Q: What does r²SCAN give for Ga2NiSr3 (No. 62)?
A: The mean Bader charge (Sr) is 1.24 e, the mean Bader charge (Ni) is -1.01 e and the mean Bader charge (Ga) is -1.35 e.

Task: estimate the r²SCAN result for NdNi9Si2 (No. 141).
Answer: mean Bader charge (Nd) 1.63 e, mean Bader charge (Ni) -0.28 e and mean Bader charge (Si) 0.42 e

Task: estimate the r²SCAN result for AlNbRu2 (No. 123).
Answer: mean Bader charge (Ru) -1.60 e, mean Bader charge (Nb) 1.31 e and mean Bader charge (Al) 1.90 e

Task: estimate the r²SCAN result for MoRh4V3 (No. 51).
Answer: mean Bader charge (V) 1.06 e, mean Bader charge (Mo) 0.56 e and mean Bader charge (Rh) -0.94 e

Q: What does r2SCAN+rVV10 give for ordered LaTe0.5S0.5 (No. 166)?
A: The mean Bader charge (La) is 1.50 e, the mean Bader charge (Te) is -1.36 e and the mean Bader charge (S) is -1.65 e.

Task: estimate the r²SCAN result for GeP2Sr (No. 15).
Answer: mean Bader charge (Sr) 1.48 e, mean Bader charge (Ge) 0.73 e and mean Bader charge (P) -1.10 e

Task: estimate the r²SCAN result for Al5Cu5Sr2 (No. 38).
Answer: mean Bader charge (Sr) 1.36 e, mean Bader charge (Cu) -1.51 e and mean Bader charge (Al) 0.96 e

Task: estimate the r²SCAN result for Ca2Ge3Pt (No. 191).
Answer: mean Bader charge (Ca) 1.44 e, mean Bader charge (Pt) -1.30 e and mean Bader charge (Ge) -0.52 e

Q: What does r2SCAN+rVV10 give for RbSe4Ta2 (No. 12)?
A: The mean Bader charge (Rb) is 0.81 e, the mean Bader charge (Ta) is 1.56 e and the mean Bader charge (Se) is -0.99 e.

Q: What does r2SCAN+rVV10 give for P2S8Ti (No. 118)?
A: The mean Bader charge (Ti) is 1.78 e, the mean Bader charge (P) is 1.64 e and the mean Bader charge (S) is -0.63 e.

Task: estimate the r²SCAN result for BPdTi (No. 63).
Answer: mean Bader charge (Ti) 1.56 e, mean Bader charge (Pd) -0.62 e and mean Bader charge (B) -0.93 e

Q: What does r²SCAN give for As6TiY5 (No. 12)?
A: The mean Bader charge (Y) is 1.79 e, the mean Bader charge (Ti) is 1.58 e and the mean Bader charge (As) is -1.76 e.

Q: What does r2SCAN+rVV10 give for ClErH2O2 (No. 11)?
A: The mean Bader charge (Er) is 2.25 e, the mean Bader charge (O) is -1.33 e, the mean Bader charge (H) is 0.59 e and the mean Bader charge (Cl) is -0.77 e.

Q: What does r²SCAN give for NiTi4S8 (R-3m)?
A: The mean Bader charge (Ni) is 0.89 e, the mean Bader charge (Ti) is 1.80 e and the mean Bader charge (S) is -1.01 e.

Task: estimate the r2SCAN+rVV10 result for C4H14CdCl4N2 (No. 14).
Answer: mean Bader charge (N) -1.12 e, mean Bader charge (H) 0.23 e, mean Bader charge (Cd) 1.21 e, mean Bader charge (C) 0.15 e and mean Bader charge (Cl) -0.70 e

Task: estimate the r2SCAN+rVV10 result for Ag2CsEuTe4 (No. 99).
Answer: mean Bader charge (Cs) 0.75 e, mean Bader charge (Ag) 0.10 e, mean Bader charge (Eu) 1.43 e and mean Bader charge (Te) -0.59 e

Task: estimate the r²SCAN result for O4PdTi (No. 109).
Answer: mean Bader charge (Pd) 1.59 e, mean Bader charge (Ti) 2.38 e and mean Bader charge (O) -0.99 e

Q: What does r²SCAN give for FK2O3Ta (No. 107)?
A: The mean Bader charge (K) is 0.86 e, the mean Bader charge (Ta) is 2.99 e, the mean Bader charge (O) is -1.29 e and the mean Bader charge (F) is -0.85 e.

Task: estimate the r2SCAN+U result for SrCa3Mn3TiO12 (Amm2).
Answer: mean Bader charge (Sr) 1.62 e, mean Bader charge (Ca) 1.64 e, mean Bader charge (Mn) 2.04 e, mean Bader charge (Ti) 2.37 e and mean Bader charge (O) -1.25 e

Q: What does r²SCAN give for Ag2Mg2Sn2Sr (No. 166)?
A: The mean Bader charge (Sr) is 1.40 e, the mean Bader charge (Mg) is 1.53 e, the mean Bader charge (Ag) is -0.91 e and the mean Bader charge (Sn) is -1.32 e.

Q: What does r2SCAN+U give for CrF5Fr2 (No. 123)?
A: The mean Bader charge (Fr) is 0.94 e, the mean Bader charge (Cr) is 2.05 e and the mean Bader charge (F) is -0.79 e.

Q: What does r²SCAN give for CoPt3 (No. 12)?
A: The mean Bader charge (Co) is 0.67 e and the mean Bader charge (Pt) is -0.22 e.

Task: estimate the r²SCAN result for Ga3Hf3V2 (No. 193).
Answer: mean Bader charge (Hf) 1.11 e, mean Bader charge (V) 0.65 e and mean Bader charge (Ga) -1.55 e

Task: estimate the r2SCAN+rVV10 result for Cl2CsLaTe (No. 63).
Answer: mean Bader charge (Cs) 0.86 e, mean Bader charge (La) 1.91 e, mean Bader charge (Te) -1.21 e and mean Bader charge (Cl) -0.78 e

Task: estimate the r²SCAN result for Cu2Mg8Ru (No. 71).
Answer: mean Bader charge (Mg) 1.41 e, mean Bader charge (Ru) -5.22 e and mean Bader charge (Cu) -3.05 e

Task: estimate the r2SCAN+rVV10 result for LiEuPSe4 (Ama2).
Answer: mean Bader charge (Li) 0.89 e, mean Bader charge (Eu) 1.50 e, mean Bader charge (P) 0.48 e and mean Bader charge (Se) -0.72 e

Q: What does r²SCAN give for Ca2Ir2In3Ge (Cm)?
A: The mean Bader charge (Ca) is 1.39 e, the mean Bader charge (Ir) is -1.52 e, the mean Bader charge (In) is 0.12 e and the mean Bader charge (Ge) is -0.10 e.

Q: What does r2SCAN+U give for CdRhPuO6 (P-31c)?
A: The mean Bader charge (Cd) is 1.45 e, the mean Bader charge (Rh) is 1.48 e, the mean Bader charge (Pu) is 2.68 e and the mean Bader charge (O) is -0.94 e.

Q: What does r²SCAN give for CdF7HfTl (No. 63)?
A: The mean Bader charge (Tl) is 0.92 e, the mean Bader charge (Cd) is 1.56 e, the mean Bader charge (Hf) is 2.92 e and the mean Bader charge (F) is -0.77 e.

Q: What does r²SCAN give for La2Rh5Zn2In (P4/mbm)?
A: The mean Bader charge (La) is 1.47 e, the mean Bader charge (Rh) is -0.73 e, the mean Bader charge (Zn) is 0.13 e and the mean Bader charge (In) is 0.44 e.

Q: What does r²SCAN give for AsGaRh4 (No. 26)?
A: The mean Bader charge (Rh) is -0.22 e, the mean Bader charge (Ga) is 0.65 e and the mean Bader charge (As) is 0.22 e.

Q: What does r²SCAN give for BaLa5In4 (P4/mmm)?
A: The mean Bader charge (Ba) is 0.48 e, the mean Bader charge (La) is 0.93 e and the mean Bader charge (In) is -1.28 e.